Computed values

| crystal | case | functional | remark | energy relative to AcBbA BaAcB stacking [meV per unit cell] | interlayer gap Δz between the interfacial atomic planes [Å] | wavenumber of the rigid-layer shear mode [1/cm] | out-of-plane rigid-layer mode frequency [1/cm] |
|---|---|---|---|---|---|---|---|
| bilayer of α-In2Se3 (fourfold side down) on α-In2Se3 (fourfold side up) in AcBbA CbBaC stacking | stacking notation starts at the bottom, capitals mark anions | DFT (LDA) | not checked against measurements | -9.96 | 2.808 | 14.8 | 21.5 |